Computed values

HSE06 hybrid DFT predicts that O_i near the interfaces of the ZrO₂/SiO₂/Si(001) stack (1.5 Å into the amorphous SiO2 from interface 3, the second interface of SiO2 with ZrO2, bonded to 1 O + 1 Si at charge 0, bonded to 2 Si at charge -2) (remark: one site in one model; one charge is only metastable; not converged with the cell's size; this method missed its lab check) has an energy of the -1/-2 charge transition level above the valence-band maximum of silicon of -1.29 eV, a CTL (-1/-2) depth below the Si CBM of 2.41 eV, a (-1/-2) charge transition level above the a-ZrO₂ VBM of 2.01 eV, a CTL (-1/-2) depth below the a-ZrO₂ CBM of 3.05 eV, a (-1/-2) charge transition level above the a-SiO₂ VBM of 2.54 eV and a CTL (-1/-2) depth below the a-SiO₂ CBM of 4.93 eV.
r2SCAN meta-GGA gives an In atom (bonded to 5 O at 2.06 to 2.20 Å) in amorphous indium-gallium oxide (3:1 In:Ga) (defect-free quenched configuration #7) (remark: such values missed their lab check, which had only other elements; a learned potential made the glass) a nuclear quadrupole interaction constant C_Q(¹¹⁵In) of -160 MHz and an EFG asymmetry parameter η of 0.82.
HSE06 hybrid DFT gives the Mg–C complex (Mg_Zr–C_O) in monoclinic ZrO₂ [P2₁/c] (charge +1, spin 1/2, on the O site with 3 Zr at a mean 2.09 Å, about C1 symmetry, nucleus: O with 1 C at 1.40 Å and 2 Zr at 2.12 to 2.17 Å, 1.4 Å from the atom with the most spin) (remark: this charge is never the stable one) an integrated p spin density inside the atomic PAW sphere of 0.055 electrons.
PBEsol ΔSCF on HSE06 geometries gives an Al atom (bonded to 3 N at 1.85 to 1.86 Å; 2.0 Å from the defect's centre; 3.5 Å into the Al0.25Ga0.75N from the interface at the N face (000-1) of GaN) at an N vacancy (charge +1; 4.1 Å into the Al0.25Ga0.75N from the interface at the N face (000-1) of GaN) in a stack of fully strained Al₀.₂₅Ga₀.₇₅N epilayer on GaN(0001) (remark: atoms' shifts narrowly missed their lab check; one small model of the interface; the alloy is an ordered stand-in; the frozen core made Al's shifts 12% off in test molecules) an EB(Al 2p, with defect) − EB(Al 2p, same atom without defect) of 0.72 eV, an initial-state part of the defect-induced Al 2p BE shift (same atom, with vs. without the defect) of 1.06 eV and a final-state relaxation contribution to the Al 2p BE shift vs. the same atom with no defect of -0.34 eV.
r2SCAN molecular dynamics gives the recoil ejection of GeH from the surface of Si0.5Ge0.5(100)-(2×1), with one H on each dimer atom (kick along the outward normal to the group GeH as a whole, which has 3 Ge-Si bonds to the surface and whose Ge lies 1.49 Å below the highest atom, 1.22 nm² cell at 0 K, one trajectory after a recoil of 9.832 eV) a Δz(GeH, t = 10.2 fs) of 0.51 Å, a Δz(GeH, t = 21.53 fs) of 1.03 Å, a Δz(GeH, t = 34.14 fs) of 1.52 Å, a Δz(GeH, t = 49.46 fs) of 2.01 Å, a Δz(GeH, t = 67.21 fs) of 2.51 Å and a Δz(GeH, t = 87.93 fs) of 3.00 Å.
r2SCAN+rVV10//rev-vdW-DF2 gives the reaction Al(C2H5)2(acac)* → Al(C2H5)(acac)* + C2H5* on Al/Cu-terminated η2-CuAl(001) (axes b < c < a) (acac: acetylacetonate) (remark: this method puts whole depositions too far uphill) a ΔE_rxn (species adsorbed separately) of -0.58 eV.
HSE06-D3(BJ) predicts that the band of the torsion of CH3 bonded to N (mixed with the motion of the slab's own bonds; 5 modes per cell) at the reacting site after the step Hf(NMe2)4 → Hf(NMe2)3* + NMe2* on bare (10-10) facet of AlN (cell covering 0.9 square nanometres) (remark: not checked against measurements; this method's intensities are noisy here, and weak ones by twofold or more; the product may have lower forms; less sure, as it couples to atoms that were held) has an infrared band strength per cell for out-of-plane polarisation of 2.6 km/mol.
r2SCAN+rVV10 predicts that an unsupported (001) nanosheet comprising 6 cationic layers of orthorhombic Pca21-ZrO₂ (polar axis along c, 1×2 supercell (53 Å²) with 2 OH⁻ adsorbed on the positive surface and 2 H⁺ on the negative surface, 2 Ga substituting for Zr and 1 oxygen vacancy, dopants in the outermost cation layer of the negative polar surface) (remark: not checked against measurements) has an effective coordination number averaged over Ga sites of 3.95, an average bond length around gallium of 1.867 Å, an average Bader charge of Ga of 1.89 e, a minimum Ga–Ga separation of 4.07 Å, a closest Ga-to-O-vacancy distance of 2.46 Å and a mean change of the bond vectors well away from the dopants of 0.01 Å.
rev-vdW-DF2 predicts that the band of the S-H stretch of weakly hydrogen-bonded SH bonded to Zn (one mode per cell) on sphalerite-type ZnS(110) with a 2:1 mix of molecular and dissociated (SH + H) H₂S, totaling one molecule per surface Zn (cell covering 1.2 square nanometres) (remark: not checked against measurements) has an infrared band strength per cell for out-of-plane polarisation of 5.8 km/mol.
HSE06 hybrid DFT predicts that the Sc–O complex (Sc_Si–O_C) in 4H-SiC [P6₃mc] (4H polytype, charge 0, spin 1/2, on the hexagonal site of C and the quasi-cubic site of Si, about C1 symmetry, nucleus: O with 2 Si at 1.73 Å and 1 Sc at 2.05 Å, part of the defect, 2.54 Å from the atom with the most spin) has an integrated p spin density inside the atomic PAW sphere of 0.051 electrons.
r2SCAN on HSE06 geometries predicts that the Li–Fe complex (Li_Ga–Fe_Ga) in monoclinic Ga₂O₃ (charge 0, spin 5/2, on the Ga site with 4 O at a mean 1.84 Å and the Ga site with 6 O at a mean 2.00 Å, about C1 symmetry, nucleus: Ga with 6 O at 1.93 to 2.07 Å, 4.68 Å from the atom with the most spin) (remark: the isotropic part lacks core polarization; in a test radical the isotropic part was over 25% off the all-electron value) has an A_iso(⁶⁹Ga) of -13.8 MHz and a Ga-69 dipolar hyperfine constant A_dip (A∥ = A_iso + 2A_dip) of -0.27 MHz.
r2SCAN meta-GGA predicts that a Si dangling bond (backed by two Si and one Ge, a centre of the Pb family) near the interface of SiO₂ on biaxially strained Si₀.₇₅Ge₀.₂₅(001) (in-plane lattice constant of Si) (0.9 Å into the Si0.75Ge0.25 from interface 1, total charge 0, reaction: Si• + H2 → Si-H + H) (remark: one path at one site in one model; the same calculation in HSE06 missed its lab check) has a ΔE(∞), reactants and products each at infinite separation of 1.23 eV.
RPBE//rev-vdW-DF2 predicts that the reaction 6 AlH3(N(CH3)3)(g) + WCl6(g) → W(s) + 6 AlCl(g) + 6 N(CH3)3(g) + 9 H2(g) (remark: this method missed its lab check, putting depositions too far uphill) has a ΔE_elec of reaction of 1.54 eV, a ΔG_rxn (200 °C, each gas at 1 bar) of -8.08 eV, a ΔG_rxn (300 °C, each gas at 1 bar) of -9.95 eV and a ΔG_rxn (400 °C, each gas at 1 bar) of -11.81 eV.
PBEsol on HSE06 geometries gives the Zr–Ta complex (Zr_Hf–Ta_Hf) in orthorhombic hafnium oxide (HfO₂) [Pca2₁] (charge -1, spin 1, about C1 symmetry, nucleus: Zr with 7 O at 2.06 to 2.32 Å, part of the defect, 3.34 Å from the atom with the most spin) (remark: the electron may be partly the host's own) a Voronoi spin population of the atom of 0.097 electrons.
PBEsol ΔSCF on r2SCAN+rVV10 geometries predicts that a C atom (bonded to O and Co, and to Cu of the surface; one of 2 alike) of intact adsorbed Co(CO)3(NO) on bare Cu(111) (coverage 1.14 per nm²) (remark: its lab check passed, but had no case like this) has a binding energy of the C 1s photoemission line (zero at the Fermi level, calibrated using one measured line) of 286.16 eV.
transition-state theory on RPBE with r2SCAN+rVV10's prefactor predicts that an isolated Cu adatom at a close-packed step edge of Pt(100) (remark: the same calculation in r2SCAN+rVV10 missed its lab check on barriers) has a k_edge per path for hopping along the step foot (T = 25 °C) of 30000 s⁻¹, a k_edge per path for hopping along the step foot (T = 100 °C) of 1.4e+06 s⁻¹, a k_edge per path for hopping along the step foot (T = 250 °C) of 1.1e+08 s⁻¹ and a k_edge per path for hopping along the step foot (T = 400 °C) of 1.2e+09 s⁻¹.
r2SCAN on HSE06 geometries predicts that an interstitial N atom (Nᵢ) in monoclinic indium gallium zinc oxide (InGaZnO₄) [P2/m] (Ga and Zn ordered in rows, charge 0, spin 1/2, about Cs symmetry, nucleus: O with 1 Zn at 1.99 Å and 3 In at 2.13 to 2.18 Å, 3.84 Å from the atom with the most spin, mean of 2 alike) (remark: in a test radical the isotropic part was over 25% off the all-electron value) has an isotropic hyperfine interaction with the oxygen-17 nucleus of -4.84 MHz and a uniaxial hyperfine constant b of the oxygen-17 nucleus (A∥ = a + 2b) of -1.57 MHz.
PW6B95-D3(BJ)//ωB97X-D3(BJ) gives the gas-phase ligand exchange ScHBr2 + AlH3 → ScH2Br + AlH2Br (remark: not checked against measurements) a H(products) − H(reactants) at 298 K of 68.3 kJ/mol.
HSE06 hybrid DFT predicts that Zn on Ga's site in Ga7AlAs8 [F-43m] (an ordered alloy, on the 24g site with 4 As neighbours at a mean 2.46 Å) (remark: not checked against measurements) has a most positive stable charge of 0.00 e and a lowest stable charge state q of -1 e.
r2SCAN with HSE06 band edges predicts that an interstitial Pt atom (Ptᵢ) in β-MoSi₂ [P6₂22] (remark: a lower state may be missing; this method missed its lab check) has a sole stable charge state of 0.00 e.
r2SCAN on r2SCAN+rVV10 geometries predicts that an F atom (bonded to Xe) of intact adsorbed XeF2 on bare, unpassivated (10-10) GaN (θ = 1.01 nm⁻²) (remark: at best metastable, as a reacted form is lower; less sure, as electrons probably drifted into a level that the hole pulls down) has a Bader charge on F in the core-hole state, including the charge of the hole of 0.01 e and a core-hole-induced increase in the adsorbate's Bader electron count (overestimates CT) of 0.77.
harmonic transition-state theory on r2SCAN+rVV10//rev-vdW-DF2 predicts that the reaction SiI* → I* + Si* on Si-terminated Mo5Si3(110) (remark: the same calculation in rev-vdW-DF2 missed its lab check on barriers; an earlier saddle may be higher) has a log10 k_fwd (s⁻¹) at 200 °C of 10.9, a log10 k_fwd (s⁻¹) at 300 °C of 11.2, a log10 k_fwd (s⁻¹) at 400 °C of 11.4 and a log10 of the reverse rate coefficient in s⁻¹ per surface site at 300 °C, for unit coverages of the reacting species of 7.7.
HSE06 on r2SCAN geometries predicts that an O atom (bonded to 2 Ga and 2 Zn; 3.78 Å from the defect) at interstitial H (charge +1; as a hydroxyl; nearest metals Zn at 2.5 Å, Ga at 2.5 Å, Ga at 2.5 Å, Ga at 2.6 Å and Zn at 2.8 Å) in amorphous gallium-zinc oxide (1:1 Ga:Zn) (remark: such values missed their lab check; a learned potential made the glass; includes a lasting rearrangement of the glass) has a C_Q(¹⁷O) of 2.34 MHz.
PBE0-D3(BJ)//ωB97X-D3(BJ) predicts that the reactant complex of the gas-phase oxidative addition Ir(hfac)(CO) + H2O → IrH(hfac)(OH)(CO) (singlet; hfac: hexafluoroacetylacetonate) (remark: not checked against measurements) has an enthalpy change from the free reactants at 298 K of -138.2 kJ/mol.
DD-PBE0 predicts that H interstitial in amorphous In-Mg-Zn-O (In:Mg:Zn = 3:1:2) (mean across sites) (remark: a learned potential made the glass; not checked against measurements) has a depth of the (+1/-1) level below the conduction band edge with only the hydride included in charge state -1 of -0.66 eV.
r2SCAN+rVV10 gives a Cl atom (bonded to 3 Co of the surface; one of 2 alike) of reacted SOCl2 (split into S (on Co), O (on Co) and 2 × Cl (on Co)) on bare Co(0001) (coverage 1.19 per nm²) (remark: other products may be lower) a closest Cl–Co contact distance to the surface of 2.31 Å, a longest Cl–Co bond length to the surface of 2.36 Å and a height h above the top non-H atom of the adsorbate-free slab of 1.9 Å.
LAK with a full core hole on r2SCAN geometries gives an O atom (neighbours Ga at 1.79 Å (which has 4 O), In at 2.02 Å (5 O), In at 2.12 Å (6 O)) in amorphous indium-gallium oxide (1:2 In:Ga) (quenched structure 3, no defects, broadening of 1 eV, energy axis shifted so the ZnO peak matches experiment) (remark: such values missed their lab check; a learned potential made the glass) an O K-edge XANES onset energy at σ = 0.25 Mb of 532.21 eV, an O K-edge XAS centroid (528–548 eV) of 538.70 eV, a 1st peak energy in O K-XANES (of 3 peaks) of 534.1 eV, a position of the 2nd of 3 oxygen K-edge absorption peaks of 535.9 eV and an O K-edge absorption peak energy (3rd of 3 peaks) of 539.4 eV.
HSE06 on r2SCAN geometries gives an O atom (bonded to 1 In and 2 Ga; 3.38 Å from the defect) at interstitial H (charge -1; as H on metal; nearest metals In at 1.7 Å, Zn at 2.7 Å, Zn at 2.9 Å, Ga at 3.3 Å and Ga at 3.8 Å) in amorphous In-Ga-Zn oxide (In:Ga:Zn = 2:3:1) (remark: such values missed their lab check; a learned potential made the glass; usually not the lowest form at this charge; includes a lasting rearrangement of the glass) a C_Q(¹⁷O) of 6.28 MHz.
r2SCAN molecular dynamics gives the recoil ejection of GeO from the surface of initially clean asymmetric-dimer Ge(100)-p(2×2) with O added to a coverage of 0.8 × 10¹⁴ atoms/cm² (GeO with its shared ligands kicked outward normal to the surface, its Ge bonded to 2 surface Ge atoms and its O atoms making 1 bonds to surface Ge, Ge 0.07 Å under the uppermost atom, 1.28 nm², 0 K, one run at 5.461 eV recoil) a magnetization integrated over the atomic spheres of the GeO at 15.89 fs of 0.00 μB, a magnetization integrated over the atomic spheres of the GeO at 36.34 fs of 0.00 μB, a magnetization integrated over the atomic spheres of the GeO at 63.34 fs of 0.18 μB, a magnetization integrated over the atomic spheres of the GeO at 90.34 fs of 0.33 μB, a magnetization integrated over the atomic spheres of the GeO at 117.34 fs of 0.14 μB and a magnetization integrated over the atomic spheres of the GeO at 156.34 fs of 0.05 μB.
r2SCAN meta-GGA gives wurtzite AlN with Be on 4.17% of the cation sites and Sn on 4.17% of the cation sites (stress-free, one quasi-random Al44Be2Sn2N48 cell, lowest unconstrained path found for polarization reversal in 48 formula units) (remark: not checked against measurements) a polarisation switching barrier of 86.9 meV per formula unit.
r2SCAN meta-GGA gives molybdenum substituted for titanium at the coherent interface between C54-phase TiSi₂(001) and oxygen-terminated alpha-quartz SiO₂(0001) (substituting on the most open Ti site, one solute atom per 0.59 nm², matched at 1:1 surface cells, rotated by 0.1°, SiO2 strained by -2.9% and -3.4%, with a the shortest axis and c the longest) (remark: not checked against measurements; an idealized interface, with no sites tried inside the SiO2) a ΔE_seg from a substitutional site in bulk TiSi₂ (negative = attractive) of 0.47 eV.
r2SCAN meta-GGA gives interstitial Cr (Crᵢ) diffusion in hexagonal titanium silicide (Ti₅Si₃) [P6₃/mcm] (remark: not checked against measurements) a transition-state solution energy of Cr, highest saddle, vs. elemental bulk Cr of 2.94 eV.